Q: What does r2SCAN+SOC give for the (11-20) surface of Hf2N [P-3m1] (14.4 Å film)?
A: The electronic DOS in a window of about ±0.2 eV centered on the Fermi energy is 0.618 states/eV per atom.

Q: What does PBEsol+SOC give for a (110)-oriented surface of tetragonal Cr1 Gd1 O4 [#141] (5.1 Å thick layer)?
A: The electronic DOS in a window of about ±0.2 eV centered on the Fermi energy is 0.560 states/eV per atom, the largest single-site spin moment (m_max) is 6.755 Bohr magnetons and the magnitude of the largest atomic orbital magnetic moment is 0.018 Bohr magnetons.